Calculated properties

HfF4(-111), ligand transfer F* + Si(CH3)4 → CH3* + SiF(CH3)3, which hands CH3 to a top Hf atom (originally bonded to 6 F), lateral cell area of 1.78 nm² by transition-state theory on HSE06-D3(BJ)//r2SCAN+rVV10 (remark: r2SCAN+rVV10 missed its lab check on barriers) => log10(k/s⁻¹) from the adsorbed state at 150 °C -4.9, log10(k/s⁻¹) from the adsorbed state at 250 °C -1.6, log10(k/s⁻¹) from the adsorbed state at 350 °C 0.6
rutile SnO2, (Al_Sn–Zn_Sn) defect complex, charge -2, spin 1/2, about Cs symmetry, nucleus: Sn with 6 O at 2.06 to 2.10 Å, 3.56 Å from the atom with the most spin by DFT-HSE06 => site spin magnetisation (Voronoi-cell integration) 0.000 electrons
surface reaction Ru(CH2CHCHCH2)(CO)3(ads) → Ru(CH2CHCHCH2)(CO)2(ads) + CO(ads) on NH-covered Ru(0001) (7.5 NH per nm²), simulation cell of 1.59 nm² in the surface plane by r2SCAN+rVV10//rev-vdW-DF2 (remark: the same calculation in rev-vdW-DF2 missed its lab check on clean surfaces' barriers; a ligand is bound by another atom than usual; the layer has a lower arrangement that the search missed) => activation energy from the adsorbed reactant 0.14 eV
one N atom on freestanding graphene bearing a divacancy whose 4 pore-rim carbon atoms have been exchanged for O by transition-state theory on r2SCAN+rVV10 (remark: not checked against measurements; bonds of the sheet break open; rough, by a factor of ten or more; no tunnelling) => log10 k (k in s⁻¹) for crossing the sheet's penetration barrier at 25 °C, starting from the landing site -21.0, log10 A in s⁻¹, penetration from the landing site, 25 °C 13.3, log10 k (k in s⁻¹) for crossing the sheet's penetration barrier at 400 °C, starting from the landing site -1.9, log10 A in s⁻¹, penetration from the landing site, 400 °C 13.3
amorphous In-Ga-Zn-O (In:Ga:Zn = 2:3:1), O atom (bonded to 2 In and 2 Ga; 2.74 Å from the defect) at an O vacancy (charge +2; the missing O was bonded to 1 In and 2 Ga; nearest metals Ga at 1.9 Å, Ga at 2.3 Å, In at 2.5 Å, In at 3.0 Å and Ga at 3.2 Å) by DFT-r2SCAN (remark: not checked against measurements; a learned potential made the glass; without the cell's charged background, about 0.2 eV higher per unit of positive charge; with the core hole its sign may differ) => initial-state O 1s binding energy relative to the average for oxygen in the defect-free film 0.40 eV, initial-state O 1s core-level binding energy shift relative to the same atom in the defect-free structure 0.32 eV
N_O near the SiO2/Al0.25Ga0.75N polar-face interfaces, 1.1 Å into the a-SiO2 layer from interface 1 with the (0001) metal face of Al0.25Ga0.75N, bonded to 1 Al and 1 Si by DFT-HSE06 (remark: one site in one model) => total spin magnetization in charge state 0 1 μ_B, closest-neighbor bond length of the N atom, to Si, charge state 0 1.705 Å, IAO atomic charge of N for the defect in charge state 0 -0.79 e, maximum on-site spin moment from Hirshfeld partitioning, on N, charge state 0 0.75 μ_B
bixbyite In2O3, Hg_In, In site with 6 O ligands, mean bond length 2.19 Å, net spin moment 1 μB when the charge is 0 and 0 μB when it is -1 by DFT-HSE06 (remark: the host also self-traps holes; such values missed their lab check) => emission bandwidth at 0 K for hole capture by a center of charge -1 0.41 eV
amorphous In-Ga-Zn-O (In:Ga:Zn = 10:1:1), In atom (bonded to 6 O; 3.85 Å from the defect) (the higher in coupling of 2 such) at an O vacancy (charge +2; the missing O was bonded to 2 In and 1 Zn; nearest metals Zn at 1.7 Å, In at 2.5 Å, In at 2.6 Å, In at 3.4 Å and In at 3.5 Å) by LAK on r2SCAN geometries (remark: such values missed their lab check, which had only other elements; a learned potential made the glass) => ¹¹⁵In quadrupole coupling C_Q (eQV_zz/h) 211 MHz
gaseous Nb(NMe2)4, name: tetrakis(dimethylamido)niobium by binary-encounter-Bethe (BEB) theory on Hartree-Fock orbitals with an ωB97M-V threshold (remark: not checked against measurements) => Maxwellian-averaged ionization rate coefficient at an electron temperature of 2 eV 1.7e-15 m³/s, Maxwellian-averaged ionization rate coefficient at an electron temperature of 3 eV 9.4e-15 m³/s, Maxwellian-averaged ionization rate coefficient at an electron temperature of 5 eV 5.1e-14 m³/s, Maxwellian-averaged ionization rate coefficient at an electron temperature of 10 eV 2.5e-13 m³/s
first-order saddle point on the gas-phase protolysis pathway from ZrCl4 + HBr to ZrBrCl3 + HCl, on the singlet potential energy surface by ωB97X-D3(BJ) => length of the breaking Zr–Cl bond 2.55 Å, Mayer bond order of the breaking Zr–Cl bond 0.63, length of the breaking H–Br bond 1.69 Å, Mayer bond order of the breaking H–Br bond 0.46, length of the forming Zr–Br bond 2.74 Å, Mayer bond order between the bond-forming Zr and Br atoms 0.59
cubic GaAs [F-43m], Sn substituting for Ga at an undissociated screw dislocation, Burgers vector 1/2⟨110⟩, line along ⟨110⟩, core structure: glide set, reconstructed with a double period, one defect per 16.0 Å of line by dielectric-dependent r2SCAN hybrid on r2SCAN geometries (remark: the same calculation in r2SCAN missed its lab check in Si) => binding energy to the dislocation in charge state +1 (positive = attractive) 0.48 eV
wurtzite-structure GaN containing 12.5 at.% zinc and 4.17 at.% tungsten relative to total cations, fully relaxed, one Ga40Zn6W2N48 SQS, uniform switching through the layered hexagonal (P6_3/mmc) structure by DFT (LDA) (remark: the same calculation in r2SCAN+rVV10 missed its lab check; real films switch at far lower fields) => E_c (intrinsic, max. path slope, forward) 30.5 MV/cm, intrinsic coercive field from the maximum slope of the switching path, backward 31.0 MV/cm
wurtzite-structure AlN containing 12.5 at.% zinc and 12.5 at.% tin relative to total cations, fully relaxed, one Al36Zn6Sn6N48 SQS, uniform switching through the layered hexagonal (P6_3/mmc) structure by HSE06 on r2SCAN+rVV10 geometries (remark: not checked against measurements) => barrier height for polarization switching 271.4 meV per formula unit
clean m-HfO2(-111), C atom (bonded to 3 H and N; one of 2 alike) of intact adsorbed HNMe2, 0.76 nm⁻² coverage by PBEsol ΔSCF on r2SCAN+rVV10 geometries (remark: its lab check passed, but had no case like this) => C 1s core-level binding energy (CLBE, from the surface's pre-adsorption vacuum level, aligned to one measured peak) 291.26 eV
a-InGaO (In:Ga = 3:1), O atom (bonded to 3 In and 1 Ga at 2.02 to 2.16 Å), quenched sample no. 8, free of defects by DFT-r2SCAN (remark: such values missed their lab check; a learned potential made the glass) => ¹⁷O C_Q -1.08 MHz, EFG asymmetry parameter η 0.43
amorphous ZrF4, reaction Zr(CO)2* + 4 F* → Zr vacancy + ZrF4(CO)2(g) at a top Zr atom (originally bonded to 6 F), lateral cell area of 1.39 nm² by HSE06-D3(BJ)//r2SCAN+rVV10 (remark: not checked against measurements; one site of one small amorphous model) => energy required for desorption of the etch product 2.83 eV
Si [Fd-3m], Ru on Si's site at the 90° Shockley partial, Burgers vector 1/6⟨112⟩, line along ⟨110⟩, glide plane (111), core structure: glide set, with the double-period reconstruction, one defect per 15.4 Å of line by HSE06 on r2SCAN geometries (remark: the same calculation in r2SCAN missed its lab check) => defect–dislocation interaction energy at E_F = E_g/2 above the VBM, attraction counted as positive, charge -1 at the core and 0 in bulk 0.42 eV, binding energy to the dislocation in charge state 0 (positive = attractive) 0.38 eV
beta-Si3N4 [P63/m], C on Si's site next to Ti on Si's site, net spin 1 μB at charge -1 and 0 μB at charge -2, in a metastable form at charge -1 by DFT-HSE06 (remark: the spin is unsure; a lower electronic state was found; such values missed their lab check) => Franck–Condon relaxation energy in charge state -1 after a vertical transition from charge state -2 1.34 eV, electron–phonon coupling strength (Huang–Rhys factor) in charge state -1, from the geometry of charge state -2 28, energy of the effective phonon mode at charge -1, 1D configuration coordinate for the -1/-2 transition 43 meV, Franck–Condon relaxation energy in charge state -2 after a vertical transition from charge state -1 1.36 eV, electron–phonon coupling strength (Huang–Rhys factor) in charge state -2, from the geometry of charge state -1 19, energy of the effective phonon mode at charge -2, 1D configuration coordinate for the -1/-2 transition 64 meV
hydrogen loss from adsorbed SiH2CH3 (SiH2CH3* → SiHCH3* + H*) on the Ni/Si-terminated NiSi(010) slab with bulk axes b < a < c by optB88-vdW//rev-vdW-DF2 (remark: the same calculation in rev-vdW-DF2 missed its lab check; a bond is so stretched that an adsorbate may be little more than its pieces; the path may not begin at the reactant's pose; no saddle, as the path falls straight to the products) => E_max(proposed path) − E(adsorbed reactant) 0.07 eV
amorphous ZrO2 between TiN(001) electrodes with 5.2 more O per nm², O on N's site (4.3 Å into the electrode from the electrode's outer plane; nearest its centre are O at 0.0 Å, Ti at 2.2 Å and Ti at 2.2 Å) in a stack by PBEsol on r2SCAN geometries (remark: atoms' shifts narrowly missed their lab check; one small model of the interface) => initial-state Ti 2p core-level binding-energy shift from the defect, 4-atom mean at 2.2 Å from the defect's centre, sort ranked 3rd highest in value of 3 there 0.01 eV, defect-induced ΔE_B(Ti 2p) (initial state, one atom 2.2 Å from the defect center, 2nd highest of 3 distinct values there) 0.12 eV, defect-induced Ti 2p core-level binding energy shift (initial-state approximation, single atom at 2.2 Å from the defect centre, highest-valued of 3 groups there) 0.20 eV, defect-induced N 1s XPS binding energy shift in the initial-state approximation, averaged over 10 atoms located 3.0 Å from the center of the defect 0.06 eV
Sc- and V-codoped o-HfO2 (Pca2₁), Sc at 3.12% and V at 3.12% of the cation sublattice, zero stress, single Hf30ScVO64 SQS, single domain, axis 1 ∥ long axis, axis 3 ∥ P (fluorite reference) by DFT-r2SCAN (remark: not checked against measurements) => stiffness coefficient C44 89 GPa, stiffness coefficient C55 78 GPa, stiffness coefficient C66 121 GPa
bare Re(0001), reaction H2O → OH* + H* (dissociative adsorption), 1.05 nm² cell by transition-state theory on RPBE//r2SCAN+rVV10 (remark: r2SCAN+rVV10 missed its lab check on barriers) => log10 of the rate in s⁻¹ per unoccupied site for gas-phase reactant at 1 Torr crossing the barrier at 100 °C -4.3, log10 of the rate in s⁻¹ per unoccupied site for gas-phase reactant at 1 Torr crossing the barrier at 200 °C -2.9, log10 of the rate in s⁻¹ per unoccupied site for gas-phase reactant at 1 Torr crossing the barrier at 300 °C -1.9, log10 of the rate in s⁻¹ per unoccupied site for gas-phase reactant at 1 Torr crossing the barrier at 400 °C -1.2
normal C-O bond close to the 4H-SiC(1-100)/SiO2 interface, 0.4 Å into the amorphous SiO2 from interface 1, total charge 0, reaction: C-O + H2 → C-H + H-O by RPBE + transition-state theory with a kT/h prefactor (remark: one path at one site in one model; may include a change elsewhere in the stack; not checked against measurements) => base-10 logarithm of the zero-point-corrected forward rate in s⁻¹ at 125 °C -16.9, base-10 logarithm of the zero-point-corrected forward rate in s⁻¹ at 400 °C -4.5, log10 k_r (s⁻¹, ZPE-corrected, T = 125 °C) -34.3, log10 k_r (s⁻¹, ZPE-corrected, T = 400 °C) -14.8
monoclinic ZrO2 [P21/c], Ni_Zr, charge -2, spin 1, about C1 symmetry, nucleus: Zr with 7 O at 1.97 to 2.33 Å, 3.8 Å from the atom with the most spin by DFT-HSE06 => site spin magnetisation (Voronoi-cell integration) 0.005 electrons, local s-channel spin population (PAW-sphere projection) 0.001 electrons, d-orbital spin population in the atom's PAW sphere 0.004 electrons